| formula | symmetry | case | theory | result |
|---|---|---|---|---|
| K2N2Ti | #164 | - | DFT (PBEsol) | mean atomic volume 17.9 Å^3/atom |
| rhenium ditelluride (ReTe2) | #194 | - | vdW-DF-cx | mean atomic volume 25.8 Å^3/atom |
| SSeSn | #31 | - | r2SCAN+D3(BJ) | mean atomic volume 24.7 Å^3/atom |
| MnFe2Al3 | Cmmm | at 6 GPa | DFT (PBEsol) | mean density of states in a window of roughly ±0.2 eV centred on EF 0.896 states/eV per atom; degree of spin polarisation around EF -65.41 %; maximum local spin moment 2.178 μB; MAE (positive for easy axis) -0.013 meV atom⁻¹; magnetocrystalline anisotropy constant K (K > 0 for an easy axis) -0.182 MJ/m³; element-resolved orbital moment for the most magnetic element 0.033 μB |
| BaBiHgNa | #216 | biaxially strained by +1.5% in the (111) plane | SCAN0 | computed Eg 1.71 eV |
| BGa3P4 | #121 | P = 6 GPa | DFT (r2SCAN) | ΔV/V0 -5.116 % |
| Ag6TiY2 | #191 | - | DFT (PBEsol) | E_f -0.10 eV per atom |
| MnSn2Zr6 | #189 | - | hybrid DFT (HSE06) | E_f -0.20 eV per atom |
| C4H10N4Se2 | #2 | P = 4 GPa | optB88-vdW | computed Eg 2.68 eV |
| In2Ga5P6Sb | R3m | - | hybrid DFT (HSE06) | computed lowest direct band-gap energy E_dir 0.758 eV |
| RbK2Cu3P2 | R-3m | - | PET-MAD-S 1.6 (machine-learned potential) | bulk modulus B0 28 GPa |
| Br2NbSe | #5 | - | DD-r2SCANH | computed Eg 1.94 eV |
| CdNdRh2 | #51 | - | hybrid DFT (HSE06) | mean density of states in a window of roughly ±0.2 eV centred on EF 0.493 states/eV per atom |
| As2Ga3Sb | #71 | - | DFT (r2SCAN) | mean atomic volume 20.5 Å^3/atom |
| LiAgIn2Se4 | I-4 | +2% biaxial strain in the (100) plane, other dimensions held | DFT (r2SCAN) | harmonic mean of the directional hole effective masses 0.395 m_e; strain energy 5.756 meV atom⁻¹; mean in-plane stress (negative in compression) 1.619 GPa |
| Ni2ScTi | #123 | - | PET-OMat-S (machine-learned potential) | Hill shear modulus 42.04 GPa; modulus of elasticity (Hill average) 113.1 GPa; elastic modulus C11 170.0 GPa; elastic modulus C12 100.7 GPa; elastic modulus C13 95.82 GPa; elastic modulus C33 175.7 GPa |
| O2Sr2Te2Zr | #139 | - | DFT (PBEsol) | mean atomic volume 22.2 Å^3/atom |
| CaN6 | Fddd | -3.6% biaxial strain in the (100) plane | hybrid DFT (HSE06) | computed Eg 4.58 eV |
| Ag2HfO6W | #225 | - | hybrid DFT (HSE06) | CBM effective mass 0.46 m_e |
| AlO3Ti | #148 | biaxially strained by +0.5% in the (0001) plane | DFT (PBEsol) | mean density of states in a window of roughly ±0.2 eV centred on EF 0.395 states/eV per atom; degree of spin polarisation around EF 98.10 %; maximum local spin moment 0.829 μB; strain energy 0.561 meV atom⁻¹; mean in-plane stress (negative in compression) 2.122 GPa |
| As3In5S3 | #25 | biaxially strained by +1.2% in the (010) plane | hybrid DFT (HSE06) | computed lowest direct band-gap energy E_dir 1.056 eV; strain energy 2.074 meV atom⁻¹; mean in-plane stress (negative in compression) 0.989 GPa |
| NiS4W | #13 | - | DFT (r2SCAN) | E_f -0.42 eV per atom |
| SSc2Se2 | #160 | - | rev-vdW-DF2 | mean atomic volume 23.1 Å^3/atom |
| InAlTe2 | R-3m | - | PET-OMAD-S (machine-learned potential) | E_f -0.31 eV per atom |